DFT (r2SCAN) gives the yttrium molybdenum nitride YMo₂N₅ (P2₁/c, no. 14) a formation energy from the elements of -0.7 eV atom⁻¹. DFT (r2SCAN) predicts that the tin arsenide SnAs₄ (I4₁/a, no. 88) has a formation energy from the elements of 0.2 eV atom⁻¹. hybrid DFT (HSE06) gives the cesium titanium sulfide CsTiS₂ (I4̄m2, no. 119) a formation energy from the elements of -1.4 eV atom⁻¹. DFT (r2SCAN) predicts that the Co-Pt compound Co₁₃Pt₃ (Imm2, no. 44) has a formation energy from the elements of -0.1 eV atom⁻¹.